r2SCAN+D3(BJ) gives Ag2BaSiSeS3 [Cm] an E_mix (ref. BaAg2SiSe4 and BaAg2SiS4, both I-42m) of 3.891 meV atom⁻¹.